Calculated properties

| Crystal | Symmetry | Theory | Result |
|---|---|---|---|
| ordered Mg₀.₄Cd₀.₂Zn₀.₄Se(110) slab | Imm2 | r²SCAN | γ_surf 0.6 J m-2 |
| GeRb₂S₃ | C2/m | r²SCAN | formation energy per atom -1.1 eV atom⁻¹ |